First-principles data

1. Fe$_4$Ir$_2$AlSi (#115): r²SCAN resistivity × MFP, worst axis 12.3 ×10⁻¹⁶ Ω m², current spin polarisation P 53 %
2. SrV$_2$O$_4$ (#59): r²SCAN+U bulk modulus divided by modulus of rigidity 2.18, speed of sound (longitudinal) 6.61 km/s, S-wave velocity V$_S$ 3.52 km/s, average speed of sound 3.94 km/s, T$_D$ 500 K, κ$_{min}$ 1.4 W/m-K
3. Pt$_3$AuB (#166): r²SCAN formation enthalpy -0.21 eV atom⁻¹
4. Sc5Ru6Si (Immm): r²SCAN elastic constant C$_{11}$ 250 GPa, elastic constant C$_{12}$ 102 GPa, elastic constant C$_{13}$ 143 GPa, elastic constant C$_{22}$ 290 GPa, elastic constant C$_{23}$ 105 GPa, elastic constant C$_{33}$ 260 GPa
5. Ni$_{12}$In$_3$Sb (#123): r²SCAN average volume of nickel atoms by Bader partitioning 12.0 Å³, average volume of indium atoms by Bader partitioning 14.1 Å³, average volume of antimony atoms by Bader partitioning 16.0 Å³
6. CeNi2Al3 (P6/mmm): r²SCAN spectral width of the indefinite-permittivity range 0.00 eV, average interband ε₂ between 800 and 2500 nm 36
7. Hf$_2$MoIr (#123): r²SCAN cell volume per atom 17.7 A^3/atom
8. BaPd6Si4 (P-6m2): r²SCAN R at λ = 450 nm 43 %, R at λ = 550 nm 43 %, R at λ = 633 nm 48 %, R at λ = 650 nm 51 %
9. K2LiNpS4 (P2/m): r²SCAN ΔE to next VB (same spin) 0.38 eV
10. Sr$_3$La (#187): r²SCAN 4d-projected local density of states at the Fermi level per eV per strontium atom 0.28, 5d-projected local density of states at the Fermi level per eV per lanthanum atom 0.42, 4f-projected local density of states at the Fermi level per eV per lanthanum atom 0.044
11. Zn3Ga3Al2 (P-1): r²SCAN imaginary part of the interband dielectric function at 0.5 eV 173, imaginary part of the interband dielectric function at 0.75 eV 101, imaginary part of the interband dielectric function at 1 eV 71, imaginary part of the interband dielectric function at 1.25 eV 53, imaginary part of the interband dielectric function at 1.5 eV 44, imaginary part of the interband dielectric function at 2 eV 32
12. Pd5CuP (P4/mmm): r²SCAN CIELAB lightness 78, redness (a*) 1, yellowness (b*) 0.00, CIELAB chroma 1